Computed values

According to HSE06 on r2SCAN geometries, a Zn atom (bonded to 5 O; 3.78 Å from the defect) at an O vacancy holding two H (charge 0; as two H on metals; the missing O was bonded to 2 In and 1 Ga; nearest metals In at 2.0 Å, Ga at 2.0 Å, In at 2.9 Å, Ga at 3.6 Å and Ga at 3.9 Å) in amorphous InGaZnO4 (remark: such values missed their lab check; a learned potential made the glass; includes a lasting rearrangement of the glass) has a ⁶⁷Zn quadrupolar coupling constant C_Q of 18.7 MHz.